First-principles data

When the reaction ZrCp(NMe2)3 → Zr(C5H5)(NMe2)2* + NMe2* (ZrCp(NMe2)3 = (cyclopentadienyl)tris(dimethylamido)zirconium) at a full inhibitor layer of butanethiol (bound by BuSH → C4H9S* + ½ H2; 6.1 per nm²) on clean (110) facet of W (1.48 nm² supercell) is calculated with optB88-vdW//r²SCAN+rVV10 (remark: not checked against measurements; a surface atom is drawn up, over an unknown barrier; from a constrained structure, not a true saddle), the apparent barrier (transition state vs. separated reactants) is 9.23 eV, the reaction barrier from the adsorbed state is 9.92 eV and the ΔE$_{TS}$, inhibited minus uninhibited surface, each at its best site is 11.78 eV. We ran RPBE//r²SCAN+rVV10 on the reaction Ir(MeCp)(chd) → C12H14Ir* + H* (by C-H scission; Ir(MeCp)(chd) = (1,3-cyclohexadiene)(methylcyclopentadienyl)iridium) on clean (0001) facet of Ru (1.01 nm² supercell) (remark: r2SCAN+rVV10 missed its lab check on barriers; a higher saddle may lie on the way; crowded by its periodic images) and found that its apparent barrier (transition state vs. separated reactants) is 0.63 eV. When the reaction MoO2Cl2 → MoOCl2* + O* at a full inhibitor layer of butanethiol (bound by BuSH → C4H9S* + ½ H2; 7.0 per nm²), less one molecule per cell, on bare Rh(111) (0.99 nm² cell) is calculated with optB88-vdW//r²SCAN+rVV10 (remark: not checked against measurements; an unconfirmed saddle; its electronic state is in doubt; r2SCAN+rVV10's magnetism here may be an artefact; the reference layer relaxed to a lower form), the apparent barrier (transition state vs. separated reactants) is 1.27 eV, the reaction barrier from the adsorbed state is 2.08 eV and the ΔE$_{TS}$, inhibited minus uninhibited surface, each at its best site is 2.32 eV. We ran r²SCAN+rVV10 on the reaction Mo(CO)6 → Mo(CO)5* + CO* at a full inhibitor layer of butyltrihydroxysilane (bound by Si(nBu)(OH)3 → SiC4H11O3* + ½ H2; 5.6 per nm²), less one molecule per cell, on bare TiN(100) (1.78 nm² cell) (remark: not checked against measurements; a surface atom is drawn up, over an unknown barrier; from a constrained structure, not a true saddle; its electronic state is in doubt) and found that its apparent barrier (transition state vs. separated reactants) is 5.30 eV, its reaction barrier from the adsorbed state is 5.92 eV and its ΔE$_{TS}$, inhibited minus uninhibited surface, each at its best site is 6.38 eV.